Calculated properties

At the optPBE-vdW level, La2SbSe in P4/mmm shows an atomic volume of 32.3 Å³/atom.

According to RPA@r²SCAN, Rb2AlH5 in P4/mmm has a ΔH_f of -0.32 eV atom⁻¹.

According to HSE12, AlZrTa in Cmme has a computed band gap E_g of 0.00 eV.

According to PET-MAD-S 1.6+D3(BJ) (machine-learned potential), Mg5Zn2O7 in I4/mmm (remark: without LO-TO splitting) has a highest optical phonon frequency at Γ of 686 cm^-1.

At the HSE06 level, TiGe in P213 shows a computed band gap E_g of 0.00 eV.

According to SCAN+rVV10, YSi2 (yttrium disilicide) in P6/mmm has a near-Fermi-level density of states (DOS, window half-width ≈ 0.2 eV) of 0.550 states/eV per atom and a mean magnitude of the group velocity on the Fermi surface of 7.393 10⁵ m/s.

At the BEEF-vdW level, Sc3Ni2Ga in P4/mmm shows a ΔH_f of -0.55 eV atom⁻¹.

According to HSEsol, TiTa2SiC4 in P3m1 has a bulk modulus B_0 of 216 GPa.

At the BEEF-vdW level, LaGa2 in I41/amd (remark: without LO-TO splitting) shows a highest optical phonon frequency at Γ of 225 cm^-1.

According to HSE06, BaRhIrAl2 in I-4m2 (using the BaRhIrSn2 cell parameters) has a near-Fermi-level density of states (DOS, window half-width ≈ 0.2 eV) of 0.224 states/eV per atom.

At the r2SCAN level, PtZn2 in P-3m1 shows a computed band gap E_g of 0.00 eV.

At the PET-OMAD-S (machine-learned potential) level, ZrRu2Ge in Fm-3m shows a G_H of 102.7 GPa, an isotropic Young's modulus in the Voigt–Reuss–Hill (VRH) scheme of 265.6 GPa, a C11 of 373.5 GPa, a C12 of 134.3 GPa, a C44 of 92.78 GPa and a Poisson's ratio (Hill) of 0.293.

According to r2SCAN, Fe3PdB2 in Fmm2 has a total magnetic moment per atom of 1.26 Bohr magnetons per atom.

At the LDA+SOC level, Cu5Al in P-62m shows a near-Fermi-level density of states (DOS, window half-width ≈ 0.2 eV) of 0.289 states/eV per atom.

According to MACE-MPA-0 (machine-learned potential), KAgO2 in C2/m has a wavenumber of the lowest-lying optical phonon at the Brillouin zone centre (negative if imaginary) of 79.14 cm^-1.

According to PBEsol, AlB2-type TiB2 in P6/mmm (+2.4% biaxial strain in the (10-10) plane) has a wavenumber of the lowest-lying optical phonon at the Brillouin zone centre (negative if imaginary) of 477.5 cm^-1.